Computed values

Al-substituted Si3Ge (P-4m2, 2.08% of Ge atoms replaced, dopant density 2.5×10²⁰ cm⁻³), ordered alloy, periodically repeated neutral dopants, lattice constants fixed at the undoped r2SCAN values, no SOC; LAK on r2SCAN geometries (remark: not checked against measurements); Fermi level below the valence band edge 0.151 eV; Fermi level below the conduction band edge 1.047 eV
tetragonal (P42/nmc) Hf0.5Zr0.5O2 with Al on 3.12% of the cation sites and F on 1.56% of the anion sites, stress-free, one quasi-random Zr16Hf15AlO63F cell; r²SCAN (remark: not checked against measurements; the tetragonal cell has distorted in this method); shortest edge of the pseudocubic cell 5.078 Å; middle edge of the pseudocubic cell 5.090 Å; longest edge of the pseudocubic cell 5.231 Å
OH-terminated amorphous SiO2 (4.1 OH nm⁻²), reaction O-H* + Ru(chd)(CO)3 → O-Ru(CO)3(chd·H)* (Ru(chd)(CO)3 = tricarbonyl(1,3-cyclohexadiene)ruthenium) at a full inhibitor layer of (dimethylamino)trimethylsilane (bound by SiMe3(NMe2) + H* → SiC3H9* + C2H7N; 2.8 per nm²), supercell area 1.45 nm², p_gas = 10 Pa; transition-state theory on r2SCAN+rVV10 (remark: not checked against measurements; from a constrained structure, not a true saddle; one patch of a glass that a learned potential made; the slab has a lower form; with estimated vibrations); log10 of the prefactor of the reaction from the adsorbed state in s⁻¹ (250 °C) 12.5; log10 of the rate constant of the reaction from the adsorbed state in s⁻¹ (250 °C) -31.3
Sn at the Σ3 (111)[1-10] symmetric tilt grain boundary in bcc Mo, 1.45 solute atoms per nm²; GGA-PBEsol (remark: the same calculation in r2SCAN missed its lab check); segregation energy from its most stable site in bulk Mo (negative if bound) (most stable site) -0.99 eV